Computed values

TiN(100) (clean surface), reaction [C2H5S]* + Ru(EtCp)2 → EtCp* + [C2H5S]Ru(EtCp) (Ru(EtCp)2 = bis(ethylcyclopentadienyl)ruthenium) at a full inhibitor layer of diethyl disulfide (bound by Et2S2 → 2 C2H5S*; 2.8 per nm²), less one molecule per cell,, 1.78 nm² cell, gas at 10 Pa by transition-state theory on r2SCAN+rVV10 (remark: not checked against measurements; from a constrained structure, not a true saddle; the constraint may raise the top; with estimated vibrations) → log10 of the site-normalized net reaction rate in s⁻¹ at 150 °C, with competing channels neglected -22.8, log10 of the site-normalized net reaction rate in s⁻¹ at 250 °C, with competing channels neglected -18.6, log10 of the site-normalized net reaction rate in s⁻¹ at 350 °C, with competing channels neglected -15.7
amorphous HfO2 surface with an OH density of 6.7 nm⁻², reaction O-H* + HfCp(OMe)3 → O-Hf(OMe)3* + CpH (HfCp(OMe)3 = (cyclopentadienyl)trimethoxohafnium) at a full inhibitor layer of aniline (bound by aniline + OH* → C6H6N* + H2O; 4.2 per nm²), less one molecule per cell,, 1.19 nm² cell by HSE06-D3(BJ)//r2SCAN+rVV10 (remark: not checked against measurements; a higher saddle may lie on the way; one patch of a glass that a learned potential made; the top may be a constrained point on the way into the layer) → ETS relative to the separated reactants -0.09 eV, ETS − EIS, with the adsorbed state as initial state (IS) 0.98 eV, transition-state energy difference between the inhibited and uninhibited surfaces (inhibited − uninhibited, each at its best site) 1.52 eV